Simulation summary

Within DFT (r2SCAN), the barium vanadium oxide Ba2V2O5 (P4/mmm, #123) is found to have a density of 6.04 g/cc, an energy relative to competing phases of 90 meV per atom, a cohesive energy per atom of 5.84 eV atom⁻¹ and an electronic density of states at the Fermi level N(E_F) of 0.45 per eV per atom.
Within DFT (r2SCAN), Mg2SiO4 (Fd-3m, #227) is found to have a density of 3.58 g/cc, an energy relative to competing phases of 53 meV per atom and a cohesive energy per atom of 5.80 eV atom⁻¹. Experimentally, Mg2SiO4 (Fd-3m) has a density of 3548 kg/m³ (ringwoodite (γ spinel), 290 K, high-pressure phase, value at zero pressure).
Within r2SCAN+rVV10, B6P (R-3m, #166) is found to have a density of 2.61 g/cc, an energy relative to competing phases of -184 meV per atom and a cohesive energy per atom of 6.23 eV atom⁻¹. As measured, it has a density of 2.597 g/cm³ (boron carbide type, 300 K, X-ray).
Within DFT (r2SCAN), hexagonal Ta2N (P-31m, #162) (nonmagnetic calculation) is found to have a density of 15.67 g/cc, a cohesive energy per atom of 7.94 eV atom⁻¹ and an electronic density of states at the Fermi level N(E_F) of 0.293 per eV per atom. Measurements on Ta2N (P63/mmc) find a cohesive energy of 7.98 eV per atom (atomization enthalpy at 298 K, thermochemical cycle). Measurements on Ta2N (hexagonal) find a density of 15.81 g/cm³.
Within DFT (r2SCAN), ThPd (Pnma) is found to have a density of 11.51 g/cc, an energy relative to competing phases of -35 meV per atom, a cohesive energy per atom of 5.79 eV atom⁻¹ and an electronic density of states at the Fermi level N(E_F) of 0.83 per eV per atom.
GaSiO3 (P1, #1) was studied in r2SCAN+rVV10, where its density equals 3.35 g/cc, its energy relative to competing phases equals 121 meV per atom and its cohesive energy per atom equals 5.71 eV atom⁻¹.
Within DFT (r2SCAN), the calcium rhodium arsenide CaRhAs2 (Pnma, #62) is found to have a density of 6.00 g/cc, an energy relative to competing phases of 52 meV per atom, a cohesive energy per atom of 4.20 eV atom⁻¹ and an electronic density of states at the Fermi level N(E_F) of 0.45 per eV per atom.
Within r2SCAN+rVV10, Cd2GeSe4 (I-4, #82) is found to have a density of 5.51 g/cc, an energy relative to competing phases of -4 meV per atom and a cohesive energy per atom of 3.06 eV atom⁻¹.
Within r2SCAN+U, Mg24HgZn4Ni3O32 (I4/mmm) is found to have a density of 4.71 g/cc and an energy relative to competing phases of 42 meV per atom.
Within DFT (r2SCAN), the gallium chromium oxide GaCrO3 (R32, #155) is found to have a density of 5.83 g/cc, an energy relative to competing phases of 30 meV per atom and a cohesive energy per atom of 5.20 eV atom⁻¹.
α-CuInSe2 was studied in r2SCAN+rVV10, where its density equals 5.77 g/cc, its energy relative to competing phases equals -33 meV per atom, its cohesive energy per atom equals 3.58 eV atom⁻¹ and its electronic density of states at the Fermi level N(E_F) equals 0.00 per eV per atom. In the lab, it shows a density of 5.65 g/cm³ (298 K) and a cohesive energy of 3.239 eV per atom (heat of atomization).
HgSbP (P3m1, #156) was studied in r2SCAN+D4, where its density equals 6.62 g/cc and its energy relative to competing phases equals 131 meV per atom.